Calculated properties

Crystal & Symmetry & System & Functional & D(E) averaged from about 0.4 eV below to about 0.4 eV above E$_F$ [states/eV per atom] & Spin polarization near E$_F$ [%] & net magnetic moment of the simulation cell (spin only) [Bohr magnetons] & max. atomic spin moment m$_s$ [Bohr magnetons] \\
\hline
Pd5InSb & P4/mmm & Co substituting for Pd (12-fold site), 1 in 20 & DFT-r2SCAN & 0.254 & -3.76 & 1.728 & 1.981 \\